Computed values

Within r²SCAN + Kubo-Greenwood on PBEsol geometries, random substitution of silicon by zirconium in nickel silicide (NiSi) in #62 (12.0 defects per 100 lattice sites, i.e. 24% of the Si sublattice, static lattice, directionally averaged) (remark: the lattice partly rebuilt itself on relaxing; a cell changed shape, which a film might not allow; not fully relaxed) is found to have an electrical resistivity in the T → 0 limit of 213 μΩ cm and a ratio of residual resistivity ρ<sub>0</sub> to defect content of 18 μΩ cm per % of sites.
Random substitution of tungsten by niobium in W in #229 (N<sub>defects</sub>/N<sub>sites</sub> = 25.0/100, static ions, directional average) was studied in LDA + Kubo-Greenwood on PBEsol geometries (remark: spin-orbit coupling, which is left out, would probably raise it), where its electrical resistivity in the T → 0 limit equals 5.1 μΩ cm and its ratio of residual resistivity ρ<sub>0</sub> to defect content equals 0.20 μΩ cm per % of sites.
Randomly placed Rh atoms on Ru sites in RuAl in Pm-3m (25.0 per 100 lattice sites, or 50% of the Ru sites, atoms at rest, averaged over directions) was studied in PBEsol + Kubo-Greenwood, where its electrical resistivity in the T → 0 limit equals 12.4 μΩ cm and its ratio of residual resistivity ρ<sub>0</sub> to defect content equals 0.50 μΩ cm per % of sites.
Randomly placed Rh atoms on Cu sites in Cu in Fm-3m (12.0 per 100 lattice sites, atoms at rest, averaged over directions) was studied in LDA + Kubo-Greenwood on PBEsol geometries, where its electrical resistivity in the T → 0 limit equals 42.7 μΩ cm and its ratio of residual resistivity ρ<sub>0</sub> to defect content equals 3.6 μΩ cm per % of sites.
Within PBEsol + Kubo-Greenwood, random substitution of cobalt by copper in cobalt silicide (CoSi<sub>2</sub>) in #225 (12.1 defects per 100 lattice sites, i.e. 36% of the Co sublattice, static lattice, directionally averaged) (remark: the extrapolation to zero broadening is over 20% unsure) is found to have an electrical resistivity in the T → 0 limit of 23.8 μΩ cm and a ratio of residual resistivity ρ<sub>0</sub> to defect content of 2.0 μΩ cm per % of sites.
Within r²SCAN + Kubo-Greenwood on PBEsol geometries, random substitution of molybdenum by germanium in Mo in #229 (N<sub>defects</sub>/N<sub>sites</sub> = 3.0/100, static ions, directional average) is found to have an electrical resistivity in the T → 0 limit of 21.9 μΩ cm and a ratio of residual resistivity ρ<sub>0</sub> to defect content of 7.3 μΩ cm per % of sites.
Within PBEsol + Kubo-Greenwood, random substitution of tantalum by copper in Ta in #229 (N<sub>defects</sub>/N<sub>sites</sub> = 3.0/100, static ions, directional average) is found to have an electrical resistivity in the T → 0 limit of 13.6 μΩ cm and a ratio of residual resistivity ρ<sub>0</sub> to defect content of 4.5 μΩ cm per % of sites.